First-principles data

HISS gives an O vacancy with added H near the interface of amorphous HfO2 on monolayer WS2 (1.1 Å into the amorphous HfO2 from interface 1) (remark: one site in one model; the defect moves or rebonds away from this site; a lower structure may be missing; the passivant doesn't stay bonded at the defect; includes a wider rearrangement of the stack; not checked against measurements) a binding energy (positive if bound) relative to a free H atom (Fermi level at the VBM of monolayer WS2) of 4.27 eV and a binding energy (positive if bound) relative to a free H atom (Fermi level at mid-gap of monolayer WS2) of 3.19 eV.
r2SCAN+rVV10 on r2SCAN geometries gives cleavage through a sheet of P on Si sites in the (111) plane of cubic cobalt disilicide [Fm-3m] (fluorite lattice, P sheet at 2.05 per nm² = 1 per 4 2D primitive cells, neutral cell, interplanar spacing at the cut 1.53 Å, Si termination on both cleaved faces) (remark: not checked against measurements) a change in the relaxed work of separation per P atom (its segregation energy from the crystal to the new surface, negative if it embrittles) of -0.81 eV, a relative change in the relaxed work of separation (from the pure crystal's) of -6.9 % and a relaxed work of separation (both faces together) of 3.58 J/m².
rev-vdW-DF2 predicts that pyridine adsorbed on Pt(111), with a quarter layer of O in fcc hollows (2×2) (coverage 0.94 per nm², reacted: split into C5H4N (on O and Pt) and H (on Pt), 1 C-H bond opened) (remark: not checked against measurements; other products may be lower) has a reactive adsorption energy from the gas (negative if exothermic) of -2.03 eV.
ωB97M-V//ωB97X-D3(BJ) gives the gas-phase dissociative ionization e⁻ + TeH(OtBu) → Te(OtBu)⁺ + H + 2 e⁻ (remark: not checked against measurements) a thermochemical threshold energy at 0 K of 10.53 eV.
r²SCAN predicts that an O atom (bonded to 1 In and 2 Ga; 2.68 Å from the defect) at interstitial H (charge +1; as a hydroxyl; nearest metals Ga at 2.4 Å, Ga at 2.5 Å, In at 2.5 Å, Ga at 2.6 Å and In at 2.8 Å) in a-In-Ga-O (cation ratio In:Ga = 1:2) (remark: not checked against measurements; a learned potential made the glass; without the cell's charged background, about 0.2 eV higher per unit of positive charge; with the core hole its sign may differ) has an initial-state O 1s binding-energy shift (relative to its element's mean in the defect-free film) of 0.11 eV and an initial-state O 1s binding-energy shift (relative to the same atom without the defect) of 0.17 eV.
DD-RSH-CAM gives Mo on Cd's site in Mg3CdTe4 [P-43m] (an ordered alloy) a zero phonon line (electron capture at charge +1) of 2.08 eV, a relaxation energy (electron capture at charge +1) of 0.38 eV, a mean phonon energy (electron capture at charge +1) of 23 meV, a lower bound on the Huang Rhys factor (electron capture at charge +1) of 16.6, a classical barrier to nonradiative capture (electron capture at charge +1) of 1.89 eV and an emission peak if radiative (electron capture at charge +1) of 1.70 eV.
r²SCAN gives an interstitial Cl atom (Cl(i)) in zinc blende ZnS [F-43m] a distance from the Cl atom to its nearest neighbour, S (charge +1) of 2.12 Å and a distance from the Cl atom to its nearest neighbour, Zn (charge -1) of 2.34 Å.
r²SCAN predicts that WC [P-6m2] (WC-type structure, in shear on (11-22) along [-1-123], other stresses relaxed) has a volume change (at 21% shear strain) of 0.9 %, a volume change (at 24.5% shear strain) of 1.6 %, a volume change (at 28% shear strain) of 2.6 % and a volume change (at 31.5% shear strain) of 3.8 %.
HSEsol predicts that the Zn-Zn pair (ZnAl–ZnAl) in α-aluminum(III) oxide [R-3c] (energetically preferred configuration in each charge state) (remark: the spin is unsure; not checked against measurements) has a relaxation volume (charge +1, Fermi level at the valence band top) of 7.9 Å³ and a relaxation volume (charge +1, Fermi level at the conduction band bottom) of 15.9 Å³.
optB88-vdW//rev-vdW-DF2 gives the elementary step SiH3N(CH3)2* → N(CH3)2* + SiH3* over the Si termination of Mo3Si(110) in the presence of preadsorbed iodine (5.9 atoms/nm²) (1.35 nm² surface supercell) (remark: the same calculation in rev-vdW-DF2 missed its lab check on clean surfaces' barriers; the layer rearranges into a higher form than its reference, and a lower one may exist; it binds differently on the clean surface) an energy of the transition state less that on the clean surface, both relative to the gas of 2.49 eV.
r²SCAN gives an O atom (bonded to 1 In and 2 Ga; 2.78 Å from the defect) at an O vacancy holding two H (charge 0; as two H on metals; the missing O was bonded to 2 In and 2 Ga; nearest metals Ga at 1.6 Å, Ga at 1.9 Å, In at 2.9 Å, In at 3.4 Å and In at 3.5 Å) in amorphous phase of In-Ga-Zn-O with 3:2:1 cation stoichiometry (remark: such values missed their lab check; a learned potential made the glass; includes a lasting rearrangement of the glass) a quadrupole coupling C_Q of ¹⁷O of 4.47 MHz and a field-gradient asymmetry η of 0.62.
PBEsol on r2SCAN geometries gives Sn on Ti's site in TiSi2 [Cmcm] (rich limits set by the pure elements or spontaneous vacancies, ignoring other compounds) (remark: not checked against measurements) a solution energy (Ti-rich, Sn from bulk Sn) of 6.13 eV and a solution energy (Si-rich, Sn from bulk Sn) of 4.11 eV.